Computed values

formula  symmetry  system  functional  remark  result
diffusion of the pair of substitutional Cu and a vacancy on Si sites along the (011) twin boundary in MnP-type NiSi  -  -  r²SCAN  not checked against measurements  [01-1] migration barrier 1.43 eV
rhodium aluminide  Pm-3m  Ti diffusion by exchange with a vacancy, Rh-site substitutional–vacancy pair, vacancy also on the Rh site  optB86b-vdW on r2SCAN geometries  not checked against measurements; an upper bound; activation energies built on it missed their lab check  migration energy for three-dimensional diffusion 3.45 eV; energy of the highest solute–vacancy exchange transition state above the lowest-energy solute–vacancy pair 2.34 eV
diffusion of the pair of substitutional S and a vacancy on Co sites along the Σ5 (310)[001] symmetric tilt grain boundary in fluorite CoSi2  -  -  GGA-PBEsol  not checked against measurements; the defect's lowest form includes an antisite, and might come apart; a path might leave an antisite behind; a lower path may exist  [1-30] migration barrier 4.35 eV
pentatitanium trisilicide  P6_3/mcm  Zr diffusion by exchange with a vacancy, Ti-site substitutional–vacancy pair, vacancy also on the Ti site  optB86b-vdW on r2SCAN geometries  not checked against measurements; a structure wasn't relaxed in its final electronic state; activation energies built on it missed their lab check  migration barrier E_m (∥ [001]) 2.80 eV; upper bound on the migration barrier for three-dimensional diffusion 3.65 eV; energy of the highest solute–vacancy exchange transition state above the lowest-energy solute–vacancy pair 2.56 eV
tantalum(III) nitride  P-6m2  La diffusion by exchange with a vacancy, Ta-site substitutional–vacancy pair, vacancy also on the Ta site  optB86b-vdW on r2SCAN geometries  not checked against measurements; a structure wasn't relaxed in its final electronic state; activation energies built on it missed their lab check  E_m in the (001) plane 4.28 eV; upper bound on the migration barrier for three-dimensional diffusion 4.44 eV; energy of the highest solute–vacancy exchange transition state above the lowest-energy solute–vacancy pair 1.23 eV
trinickel silicide  Pm-3m  Ta(i) migration  PBEsol on r2SCAN geometries  not checked against measurements; a lower, disordered structure isn't counted  migration energy for three-dimensional diffusion 2.15 eV; transition-state solution energy of Ta, highest saddle, vs. elemental bulk Ta 6.24 eV
ScAl  Pm-3m  vanadium diffusion by exchange with a vacancy, Sc-site substitutional–vacancy pair, vacancy also on the Sc site  PBEsol on r2SCAN geometries  not checked against measurements; the whole cell distorts, so it may depend on the cell's size; an upper bound; activation energies built on it missed their lab check  migration energy for three-dimensional diffusion 1.58 eV; energy of the highest solute–vacancy exchange transition state above the lowest-energy solute–vacancy pair 1.54 eV
iridium(IV) oxide  P4_2/mnm  Si(i) migration  PBEsol on r2SCAN geometries  not checked against measurements  migration barrier E_m (∥ [001]) 0.92 eV; migration energy for three-dimensional diffusion 1.29 eV; transition-state solution energy of Si, highest saddle, vs. elemental bulk Si 1.97 eV
Ti2CN  I4_1/amd  Ga(i) migration, alloy with ordered site occupancies  r²SCAN  not checked against measurements  migration barrier E_m (∥ [100]) 1.18 eV; migration energy for three-dimensional diffusion 1.99 eV; transition-state solution energy of Ga, highest saddle, vs. elemental bulk Ga 10.17 eV
diffusion of the pair of substitutional S and a vacancy on Al sites along the Σ3 (111)[1-10] symmetric tilt grain boundary in CsCl-type NiAl  -  -  r²SCAN  not checked against measurements; the defect's lowest form includes an antisite, and might come apart; a path might leave an antisite behind; may depend on the cell's width; a lower path may exist  [1-10] migration barrier 1.62 eV; [11-2] migration barrier 1.62 eV; lowest-direction migration energy relative to bulk -0.70 eV; migration barrier in the easiest direction minus the bulk's, plus the segregation energy -1.31 eV
diffusion of the pair of substitutional P and a vacancy on Ti sites along the (113) twin boundary in C54 TiSi2  -  with a the shortest axis and c the longest  r²SCAN  not checked against measurements; a path might leave an antisite behind; may depend on the cell's width; a lower path may exist  in-plane diffusion barrier normal to [1-10] 4.66 eV
gold dialuminide  Fm-3m  Na diffusion by exchange with a vacancy, Al-site substitutional–vacancy pair, vacancy also on the Al site  r²SCAN  not checked against measurements; activation energies built on it missed their lab check  migration energy for three-dimensional diffusion 1.12 eV; energy of the highest solute–vacancy exchange transition state above the lowest-energy solute–vacancy pair 0.11 eV
wolfram  Pm-3n  Li diffusion by exchange with a vacancy, W-site substitutional–vacancy pair, vacancy also on the W site  RPBE on r2SCAN geometries  not checked against measurements  migration barrier E_m (∥ [010]) 2.48 eV; upper bound on the migration barrier for three-dimensional diffusion 2.51 eV; energy of the highest solute–vacancy exchange transition state above the lowest-energy solute–vacancy pair 1.98 eV; solute–vacancy binding energy (positive = attractive) 0.18 eV
tantalum disilicide  P6_222  Rh diffusion by exchange with a vacancy, Si-site substitutional–vacancy pair, vacancy also on the Si site  PBEsol on r2SCAN geometries  not checked against measurements; activation energies built on it missed their lab check  migration barrier E_m (∥ [001]) 0.94 eV; upper bound on the migration barrier for three-dimensional diffusion 1.28 eV; energy of the highest solute–vacancy exchange transition state above the lowest-energy solute–vacancy pair 0.80 eV
dititanium nitride  P4_2/mnm  Bi diffusion by exchange with a vacancy, Ti-site substitutional–vacancy pair, vacancy also on the Ti site  PBEsol on r2SCAN geometries  not checked against measurements; activation energies built on it missed their lab check  migration barrier E_m (∥ [001]) 3.04 eV; upper bound on the migration barrier for three-dimensional diffusion 3.56 eV; energy of the highest solute–vacancy exchange transition state above the lowest-energy solute–vacancy pair 3.04 eV
ditantalum carbide  P-3m1  Rh diffusion by exchange with a vacancy, Ta-site substitutional–vacancy pair, vacancy also on the Ta site  optB86b-vdW on r2SCAN geometries  not checked against measurements; activation energies built on it missed their lab check  E_m in the (001) plane 3.08 eV; upper bound on the migration barrier for three-dimensional diffusion 5.47 eV; energy of the highest solute–vacancy exchange transition state above the lowest-energy solute–vacancy pair 3.00 eV